DFT results

monoclinic Cs3ISb (C2/m) was studied in r²SCAN+rVV10, where its enthalpy of formation equals -1.05 eV atom⁻¹.
Mg8HgBe7Te16 (I-4) was studied in HSEsol, where its enthalpy of formation equals -0.70 eV atom⁻¹.
Within r²SCAN+rVV10, tetragonal K4Te4Zr (P42/nmc) is found to have an enthalpy of formation of -1.22 eV atom⁻¹.
rhombohedral Cu2Ni15Sc2 (R-3m) was studied in DFT (r2SCAN), where its enthalpy of formation equals -0.14 eV atom⁻¹.
orthorhombic InPd2Sr (Pna21) was studied in r²SCAN+rVV10, where its enthalpy of formation equals -0.68 eV atom⁻¹.
Within DFT (r2SCAN), Zr6Pd7Ga16 (Fm-3m) is found to have an enthalpy of formation of -0.63 eV atom⁻¹.
cubic Ag8InZn4 (P-43m) was studied in DFT (r2SCAN), where its enthalpy of formation equals -0.01 eV atom⁻¹.
Within DFT-LDA, hexagonal zirconium monoxide is found to have an enthalpy of formation of -3.05 eV atom⁻¹.
Within DFT (r2SCAN), defect chalcopyrite zinc aluminum telluride is found to have an enthalpy of formation of -0.58 eV atom⁻¹.
Within DFT (r2SCAN), orthorhombic Al4Mn3 (Immm) is found to have an enthalpy of formation of -0.18 eV atom⁻¹.
Within DFT (r2SCAN), cubic GdPd (Pm-3m) is found to have an enthalpy of formation of -0.80 eV atom⁻¹. When GdPd (Cmcm) is measured, the formation enthalpy is -165 kJ/mol (298 K, high temperature calorimetry).
Within DFT (r2SCAN), hexagonal CdNiZr (P-62m) is found to have an enthalpy of formation of -0.24 eV atom⁻¹.
tetragonal Ag2GeHgS4 (I-42m) was studied in DFT (r2SCAN), where its enthalpy of formation equals -0.29 eV atom⁻¹.
orthorhombic BHf4N2 (Cmcm) was studied in DFT (r2SCAN), where its enthalpy of formation equals -1.36 eV atom⁻¹.
monoclinic HfO4Sn (P2/c) was studied in r²SCANh, where its enthalpy of formation equals -2.82 eV atom⁻¹.
Within hybrid DFT (HSE06), orthorhombic Lu2O5Ti (Ama2) is found to have an enthalpy of formation of -3.48 eV atom⁻¹.